PBEsol run on tetragonal Fe3Al5 in #123 finished: N(E) within ~0.4 eV of E_F = 0.776 states/eV per atom
PBEsol run on orthorhombic Cr5B2P in #69, substitutional Mo impurity at the Cr site (MoCr) (9-fold site), on 1 of 20 sublattice sites finished: N(E) within ~0.4 eV of E_F = 0.988 states/eV per atom
r2SCAN run on α-Pt2Si, substitutional Zr impurity at the Pt site (ZrPt), on 1 of 16 sublattice sites finished: N(E) within ~0.4 eV of E_F = 0.405 states/eV per atom
r2SCAN+rVV10 run on Ti3MoRu2 in P4/mmm, Ag substituting for Ru, 1 in 8 finished: N(E) within ~0.4 eV of E_F = 0.652 states/eV per atom
HSE12s run on trigonal NiCu2Zn3 in #164 finished: N(E) within ~0.4 eV of E_F = 0.250 states/eV per atom
r2SCAN+rVV10 run on tetragonal Sr2Cu in #140 finished: N(E) within ~0.4 eV of E_F = 0.773 states/eV per atom
HSE06 run on rhombohedral Ti2VMoC4 in #160 finished: N(E) within ~0.4 eV of E_F = 0.341 states/eV per atom
rVV10 run on monoclinic Ge2SbSe3 in #11 finished: N(E) within ~0.4 eV of E_F = 0.240 states/eV per atom
LDA run on IrBiO4 in P-1, neutral Ir-on-Bi antisite, 36-atom cell finished: N(E) within ~0.4 eV of E_F = 0.522 states/eV per atom
optB88-vdW run on orthorhombic Zr2PdPtGe2 in #26 finished: N(E) within ~0.4 eV of E_F = 0.312 states/eV per atom
PBEsol run on hexagonal Zr4ZnN3 in #194 finished: N(E) within ~0.4 eV of E_F = 0.424 states/eV per atom
PBEsol run on orthorhombic Au6Ag5Cu in #71, neutral Au self-interstitial (Au_i), periodic cell with 36 atoms finished: N(E) within ~0.4 eV of E_F = 0.273 states/eV per atom
HSE06 run on tetragonal Ti2RuNi2Al5 in #123, substitutional Ga impurity at the Al site (GaAl) (13-fold site), on 1 of 20 sublattice sites finished: N(E) within ~0.4 eV of E_F = 0.402 states/eV per atom
r2SCAN run on trigonal NbW3Se6Te2 in #156 finished: N(E) within ~0.4 eV of E_F = 0.242 states/eV per atom
r2SCAN run on cubic SrPd4Ag in #216, substitutional Ba impurity at the Sr site (BaSr), on 1 of 4 sublattice sites finished: N(E) within ~0.4 eV of E_F = 0.583 states/eV per atom
HSE06+D3(BJ) run on monoclinic Hf2ZrTaS8 in #10, substitutional Bi impurity at the Hf site (BiHf) (site 1 of 2), on 1 of 4 sublattice sites finished: N(E) within ~0.4 eV of E_F = 0.238 states/eV per atom
r2SCAN+SOC run on orthorhombic PbO2 in #62, substitutional Al impurity at the Pb site (AlPb), on 1 of 8 sublattice sites finished: N(E) within ~0.4 eV of E_F = 0.596 states/eV per atom
optB88-vdW run on monoclinic SrHf2N3 in #12 finished: N(E) within ~0.4 eV of E_F = 0.258 states/eV per atom
revTPSS run on Zr6CN5 in C2/m finished: N(E) within ~0.4 eV of E_F = 0.286 states/eV per atom
r2SCAN run on V5Ga3 in I-4m2, neutral Ga vacancy (next to 2 Ga and 10 V), 32-atom cell finished: N(E) within ~0.4 eV of E_F = 0.741 states/eV per atom
HISS run on orthorhombic AgAl in #42, substitutional Au impurity at the Ag site (AuAg) (site 2 of 4), on 1 of 12 sublattice sites finished: N(E) within ~0.4 eV of E_F = 0.288 states/eV per atom
r2SCAN run on rhombohedral Zr2Ti2CrN5 in #160, neutral Zr antisite on the Cr site (ZrCr), periodic cell with 40 atoms finished: N(E) within ~0.4 eV of E_F = 0.322 states/eV per atom, spin polarisation near the Fermi level = -4.46 %, largest on-site spin moment = 2.410 Bohr magnetons
r2SCAN+SOC run on WMo2CrN4 in P-6m2, neutral W vacancy, 32-atom cell finished: N(E) within ~0.4 eV of E_F = 0.493 states/eV per atom
PBEsol run on orthorhombic Ni2Co3Ru5 in #38 finished: N(E) within ~0.4 eV of E_F = 1.369 states/eV per atom, spin polarisation near the Fermi level = -8.58 %, largest on-site spin moment = 1.050 Bohr magnetons, energy of mixing ΔE_mix (reference states: NiRu4 and NiCo4, both in space group I4/mmm) = 51.35 meV atom⁻¹